DFT results

r2SCAN predicts that the (011) surface of Y2Ge3 (space group Immm) has a surface energy γ of 0.83 J/m2. r2SCAN gives the AgCu2AsTe4 (102) surface (space group I-42m, #121) a surface energy γ of 0.28 J/m2. r2SCAN predicts that the Na2Sn2Se5 (100) surface (space group Pbca, #61) has a surface energy γ of 0.21 J/m2. r2SCAN predicts that the Nb2Ni3Ga (20-23) surface (space group P63/mmc, #194) has a surface energy γ of 2.42 J/m2. r2SCAN gives the Ag2GeTeS2 (100) surface (space group Imm2, #44) a surface energy γ of 0.29 J/m2. r2SCAN+rVV10 gives the KScH2As2O8 (11-1) surface (space group C2/c, #15) a surface energy γ of 0.51 J/m2. r2SCAN+rVV10 predicts that the Li4CdIn3 (100) surface (space group Im-3m, #229) has a surface energy γ of 0.82 J/m2. r2SCAN predicts that the Cu2Al3 (01-12) surface (space group P-3m1, #164) has a surface energy γ of 1.09 J/m2. r2SCAN gives the Sr2CaSn2N2 (101) surface (space group P21/m, #11) a surface energy γ of 0.74 J/m2. r2SCAN predicts that the V6Mo5Fe (121) surface (space group Immm, #71) has a surface energy γ of 3.05 J/m2. r2SCAN+rVV10 gives the In2GeTe4 (112) surface (space group I-4, #82) (remark: may be polar) a surface energy γ of 0.30 J/m2. r2SCAN predicts that the Lu3Mn3Ga2Si (21-30) surface (space group P-62m, #189) has a surface energy γ of 1.67 J/m2. r2SCAN gives the germania (221) surface (space group Pa-3, #205) a surface energy γ of 1.07 J/m2. r2SCAN gives the Bi3InO6 (110) surface (space group Cmc21, #36) a surface energy γ of 0.34 J/m2. r2SCAN+rVV10 gives the (001) surface of In2Sn (space group C2/m) a surface energy γ of 0.47 J/m2. r2SCAN gives the Ta2V3Ge (10-11) surface (space group P63/mmc, #194) a surface energy γ of 2.67 J/m2.